## LiNbO3-type zinc metatitanate (No. 161), substitutional tantalum on the zinc site, 1 in 8
AM05 results
net spin moment of the cell: 3 μB
largest spin moment on one atom: 0.393 μB